DFT results

[DFT-r2SCAN] NiV2TiSi2 (R-3m), -1.5% isotropic strain within the (0001) plane: strain along the (0001) plane normal = 1.466 %
[DFT-PBEsol] CoNi4Al5 (P3m1), -3.6% biaxial strain in the (0001) plane: strain along the (0001) plane normal = 2.305 %
[DFT-HSE06] Al4InN2P3 (R3m), -1% isotropic strain within the (0001) plane: strain along the (0001) plane normal = 0.419 %
[DFT-r2SCAN] Ga2In3AsSb4 (R3m), +0.5% isotropic strain within the (0001) plane: strain along the (0001) plane normal = -0.262 %
[HSE06+D3] Bi3SbS2Te4 (R3m), -3.6% isotropic strain within the (0001) plane: strain along the (0001) plane normal = 3.693 %
[r²SCAN+D3(BJ)] TiPt2SSe5 (P3m1), +1% biaxial strain in the (0001) plane: strain along the (0001) plane normal = -1.574 %
[r²SCAN+D3(BJ)] V2CAs2 (R-3m), -1.5% isotropic strain within the (0001) plane: strain along the (0001) plane normal = 1.018 %
[r²SCAN+D3(BJ)] Ta2Sn2SSe7 (P3m1), -1.6% isotropic strain within the (0001) plane: strain along the (0001) plane normal = 0.935 %
[DFT-r2SCAN] GaAgTi (P63/mmc), +0.5% isotropic strain within the (0001) plane: strain along the (0001) plane normal = -0.366 %
[DFT-r2SCAN] AgPt2Mg4 (R-3m), -2.4% isotropic strain within the (0001) plane: strain along the (0001) plane normal = 2.581 %
[DFT-HSE06] AlGa3N3P (R3m), -0.5% isotropic strain within the (0001) plane: strain along the (0001) plane normal = 0.229 %
[DFT-HSE06] PbZrMg2O6 (R3), +3% isotropic strain within the (0001) plane: strain along the (0001) plane normal = -2.148 %